Calculated properties

## Rh₅LuLaB₄ (Fmm2)
DFT-HSE06 results
remark: doubtful: it includes the strain energy of another functional's geometry
energy of mixing from La2Rh5B4 and Lu2Rh5B4 in the Fmmm structure: 14.00 meV/atom